First-principles data

formula	system	functional	remark	net Bader charge of the adsorbate [e]	Φ(with adsorbate) − Φ(without adsorbate) [eV]
HexSH adsorbed on bare Mo(110)	coverage 0.89 per nm², intact	r2SCAN+rVV10	at best metastable, as a reacted form is lower in r2SCAN+rVV10	-0.29	-1.22